First-principles data

Compound, Symmetry, Case, Theory, Remark, Result
Li2PbMnCl6, R-3, -, PBEsol+U, -, largest spin moment on one atom 4.459 μB
tetragonal RbK2MoSe4, I-42m, -, DFT (r2SCAN), -, largest spin moment on one atom 0.851 μB
trigonal SnSSe, P3m1, "P replacing Se (PSe) (site 4 of 4), 8.33% P doping", BLYP+D3, -, largest spin moment on one atom 0.430 μB
two-layer pseudowollastonite (CaSiO3), -, "Ta replacing Ca (TaCa) (site 2 of 2), 1 out of 6", hybrid DFT (HSE06), doubtful: two programs disagree under PBEsol, largest spin moment on one atom 1.496 μB
rhombohedral LiLa2FeO6, R-3, -, HLE16, not the ground state, largest spin moment on one atom 2.854 μB
hexagonal CrSnO2, P6_3/mmc, "Cu replacing Cr (CuCr), 1 out of 8", r²SCAN+rVV10, -, largest spin moment on one atom 2.619 μB
orthorhombic ThNpO2Se2, Imma, -, DFT-PBEsol, -, largest spin moment on one atom 3.163 μB; energy of mixing from NpOSe and ThOSe in the P4/nmm structure 45.96 meV/atom
monoclinic NiWO4(010) slab, P2_1/c, 4.7 Å thin film, BEEF-vdW, -, largest spin moment on one atom 1.569 μB
orthorhombic MoInO4(010) slab, Cmmm, 13.6 Å thin film, DFT-PBEsol, doubtful: the cell isn't fully relaxed, largest spin moment on one atom 0.599 μB
M-type GdTaO4, -, -, SOGGA, -, largest spin moment on one atom 6.787 μB
SrMnAsO6, P312, -, hybrid DFT (HSE06), -, largest spin moment on one atom 2.540 μB
HoVO4, I41/amd, -, r²SCAN-L, -, largest spin moment on one atom 3.830 μB
trigonal NaMgCuF6(11-20) slab, P312, 10.3 Å thin film, DFT (r2SCAN), "doubtful: the run may have ended in a false, metastable or unconverged electronic or spin state", largest spin moment on one atom 1.226 μB
trigonal HfZr2Co3, P-3m1, -, DFT-PBEsol, "doubtful: the cells may be in different spin or electronic states, so their differences needn't come from the stated change", largest spin moment on one atom 0.694 μB
tetragonal ZnAg11Nb4S16, I-42m, -, DFT-PBEsol, -, largest spin moment on one atom 0.226 μB
triclinic InCrBF6, P1, -, LDA+U, -, largest spin moment on one atom 3.700 μB
orthorhombic Cs2Ni3S4(110) slab, Fmmm, 10.1 Å thin film, GAM, -, largest spin moment on one atom 0.596 μB
Y2MnAsO8, I-4m2, "(100) surface, 3.5 Å film", optPBE-vdW, -, largest spin moment on one atom 1.555 μB
LaMnF5, C2/c, -, DFT (r2SCAN), not the ground state, largest spin moment on one atom 4.381 μB
cubic Ba2UNiO6, Fm-3m, -, HISS, -, largest spin moment on one atom 1.743 μB
trigonal Zr3FeAl3Si2, P31m, "neutral Fe-on-Zr antisite defect (FeZr), 27-site supercell", hybrid DFT (HSE06), -, largest spin moment on one atom 3.347 μB
tetragonal ReOCl4, I4, -, optB86b-vdW, -, largest spin moment on one atom 0.680 μB
BaVNiAs2, I-4m2, "(100) surface, 7.9 Å film", hybrid DFT (HSE06), -, largest spin moment on one atom 1.970 μB
tetradymite-type Sb2SeTe2, R-3m, "Ti substituting for Sb, 1 in 14", mTASK, -, largest spin moment on one atom 1.147 μB